Computed values

Q: What does DFT (r2SCAN) give for tetragonal RuPtNi2 in I-4m2?
A: The D(E) averaged from about 0.2 eV below to about 0.2 eV above EF is 1.282 states/eV per atom and the average Fermi velocity is 2.714 10⁵ m/s.

Q: What does PET-OMAD-S (machine-learned potential) give for the tetragonal SnHg3Se4 (100) surface in I-42m (t_film = 9.4 Å)?
A: The surface energy σ is 0.3 J/m^2.